First-principles data

Formula	Space group	Theory	Remark	Formation energy from the elements [eV per atom]
Sr$_{3}$HfNb$_{2}$O$_{9}$	P4/mmm, no. 123	LDA	doubtful: it includes the strain energy of another functional's geometry	-3.52
WMoSi$_{4}$	P2, no. 3	WC	doubtful: it includes the strain energy of another functional's geometry	-0.45
LiAuCu	Imma	GGA-PBE	-	-0.27
KTlI$_{2}$	P4/mmm, no. 123	MACE-MPA-0 (machine-learned potential)	-	-1.16
Nb$_{3}$MoS$_{7}$Se	P3m1, no. 156	r2SCAN+D3(BJ)	-	-1.17
Y$_{2}$V$_{2}$Rh$_{3}$Al$_{7}$	Cmcm, no. 63	GGA-PBE	-	-0.63
Hg$_{8}$S$_{7}$Se	P3m1, no. 156	PET-OMat-S (machine-learned potential)	-	-0.13
SnZnO$_{2}$	P4mm, no. 99	LDA	-	-1.40